Computed values

Crystal; Symmetry; Case; Functional; Ground-state Bader charge of Zr [e]; Zr Bader charge variation ΔQ with respect to the perfect lattice [e]
monoclinic zirconia; P2_1/c; oxygen-site tellurium (Te(O)), charge 0, on the O site with 3 Zr at 2.05 to 2.16 Å, atom: Zr with 7 O at 2.04 to 2.37 Å and 1 Te at 3.37 Å, 3.4 Å from the defect; r2SCAN; 2.65; -0.01